Computed values

Within CCSD(T)//ωB97X-D3(BJ), gaseous Al(NMe2) (name: (dimethylamido)aluminium) is found to have a VIE of 8.28 eV.
gaseous i-C4H10 (name: isobutane) was studied in CCSD(T)//ωB97X-D3(BJ), where its VIE equals 11.71 eV and its adiabatic ionization potential equals 10.41 eV.
Within B2GP-PLYP-D3(BJ)//ωB97X-D3(BJ), gaseous Ni(EtCp) (name: (ethylcyclopentadienyl)nickel) is found to have a VIE of 7.13 eV.
Within PBE0-D3(BJ)//ωB97X-D3(BJ), gaseous SiH(NEt2) (name: (diethylamido)hydridosilicon) (remark: not checked against measurements) is found to have a VIE of 8.12 eV and an adiabatic ionization potential of 7.64 eV.
Within B2GP-PLYP-D3(BJ)//ωB97X-D3(BJ), gaseous HfCl(OH) (name: chloro(hydroxo)hafnium) (remark: not checked against measurements; the spin-orbit correction may lower a closed shell slightly too much) is found to have a VIE of 7.54 eV, an adiabatic ionization potential of 7.05 eV, an E(neutral) − E(anion) with both at the neutral equilibrium geometry of 0.61 eV and an EA_adiab of 0.74 eV.
Within B2GP-PLYP-D3(BJ)//ωB97X-D3(BJ), gaseous SiCl2(NMe2)2 (name: dichlorobis(dimethylamino)silane) (remark: not checked against measurements) is found to have a VIE of 8.79 eV and an adiabatic ionization potential of 7.94 eV.
Within PBE0-D3(BJ)//ωB97X-D3(BJ), gaseous IrCp(OH2) (name: aqua(cyclopentadienyl)iridium) (remark: not checked against measurements; a ground state's spin is unsure) is found to have a VIE of 5.90 eV, an adiabatic ionization potential of 5.67 eV, an E(neutral) − E(anion) with both at the neutral equilibrium geometry of 0.35 eV and an adiabatic EA with the anion optimized to a complex of weakly interacting fragments of 0.72 eV.
Within B2GP-PLYP-D3(BJ)//ωB97X-D3(BJ), gaseous NbF4 (name: niobium tetrafluoride) (remark: not checked against measurements) is found to have a VIE of 8.92 eV, an adiabatic ionization potential of 8.16 eV, an E(neutral) − E(anion) with both at the neutral equilibrium geometry of 0.42 eV, an EA_adiab of 1.59 eV and an E(neutral) − E(anion) at the anion's equilibrium geometry of 2.44 eV.